aminated monoclinic HfO2(001), with 3.8 bridging NH2 and 3.8 bridging OH per nm², band of the scissor of NH2 bonded to two Hf (2 modes per cell) at the reacting site after the step N-H* + HfCl4 → N-HfCl3* + HCl, 1.1 nm² cell by r²SCAN+rVV10 (remark: such values missed their lab check in r2SCAN+rVV10; the product may have lower forms) → harmonic wavenumber (intensity-weighted mean) 1569 cm-1, harmonic wavenumber with D in place of H 1153 cm-1
Si(001)-(2×1) slab with the remaining surface sites passivated by hydrogen, band of the Si-Si stretch of SiH3 bonded to Si (mixed with the motion of the slab's own bonds; one mode per cell) at the reacting site after the step SiH3CH3(g) → SiH3* + CH3* (at the two atoms of one dimer (bare Si and bare Si)), 2.4 nm² per periodic cell by DFT (PBEsol) (remark: the product may have lower forms) → harmonic wavenumber 457 cm-1
4H-SiC [P63mc], Al on Si's site next to a vacancy of C, 4H polytype, charge -1, Cs symmetry, local vibrational mode: the only one, mostly of atoms other than the defect's Al, in a phonon gap by r2SCAN meta-GGA (remark: its lab check passed, but had no case like this; the ground state's spin is unsure) → harmonic wavenumber 690 cm-1
C [Fd-3m], Mg on C's site next to interstitial C, charge -2, C1 but nearly Cs symmetry, local vibrational mode: the highest of 2 found about its light atoms, mostly of atoms other than the defect's C by RPBE at r²SCAN's lattice (remark: the defect has a further local mode, which wasn't calculated) → harmonic wavenumber 1605 cm-1
rhombohedral LaAlO3, Sr_La-H_i associate, charge 0, C1 symmetry, local vibrational mode: the 3rd highest of 3, a bend or wag of H across its bond to O by r2SCAN meta-GGA → harmonic wavenumber 1045 cm-1
cubic Sc2O3 [#206], N_O-Va_O associate, charge +1, C1 symmetry, local vibrational mode: the only one, mainly a stretch of Sc-N by RPBE at r²SCAN's lattice (remark: its lab check passed, but had no case like this) → harmonic wavenumber 752 cm-1
amorphous SiO2 surface with 4.1 OH groups per nm², band of the O-H stretch of hydrogen-bonded OH bonded to Si (the lower in wavenumber of 2 such; one mode per cell) at the reacting site before the step O-H* + SiMe3(NC4H8) → O-SiMe2(NC4H8)* + CH4, 1.5 nm² per periodic cell by rev-vdW-DF2 (remark: such values missed their lab check in r2SCAN+rVV10; one small patch, and a learned potential made the glass) → harmonic wavenumber 3373 cm-1
otherwise clean Si0.25Ge0.75(001)-2×1, band of the Si-Cl stretch of Cl bonded to Si (one mode per cell) at the reacting site before the step Cl* + H* → HCl(g) (at neighbouring atoms of two dimers in one row (Si-Cl and Si-H)), 2.5 nm² cell by rev-vdW-DF2 → harmonic wavenumber 470 cm-1
hexagonal La2O3, N_O-Si_La associate, charge +3, at a 4-fold site of O, C1 symmetry, local vibrational mode: the highest of 5, mainly a stretch of O-N by RPBE at r²SCAN's lattice (remark: its lab check passed, but had no case like this) → harmonic wavenumber 1042 cm-1
bare Ir(111), band of the bend of CH bonded to two C and Ir (mixed with the C-C stretch of CH bonded to two C and Ir; bend of CH bonded to two C and Pt; the 4th highest in wavenumber of 6 such; one mode per cell) at the reacting site after the step Pt(MeCp)Me3 → Pt(MeCp)Me2* + Me*, 1.0 nm² cell by r²SCAN+rVV10 (remark: such values missed their lab check in r2SCAN+rVV10; other bonds also changed, which the equation doesn't show; the product may have lower forms) → harmonic wavenumber 941 cm-1
β-Si3N4(0001) covered with NH2 (6.0 nm⁻²) and NH (6.0 nm⁻²), band of the twist of NH2 bonded to Hf and Si (mixed with the rock of NH2 bonded to Hf and Si; the lower in wavenumber of 2 such; one mode per cell) at the reacting site after the step N-HfCl2(NH2)* + NH3 → N-HfCl(NH2)2* + HCl (earlier: HfCl4 binds at N-H and loses Cl as HCl, then NH3 replaces the grafted group's Cl with NH2, releasing HCl), 1.5 nm² per periodic cell by rev-vdW-DF2 (remark: such values missed their lab check in r2SCAN+rVV10; the product may have lower forms) → harmonic wavenumber 923 cm-1
diamond-cubic Ge [Fd-3m], C on Ge's site next to Si on Ge's site, at the measured lattice, charge 0, C3v symmetry, local vibrational mode: the 2nd highest of 4, 2-fold degenerate by r2SCAN meta-GGA → harmonic wavenumber 494 cm-1, harmonic wavenumber (64-site cell, one k-point) 509 cm-1, harmonic wavenumber (¹³C in place of ¹²C at the defect's C) 477 cm-1, harmonic wavenumber (³⁰Si in place of ²⁸Si at the defect's Si) 493 cm-1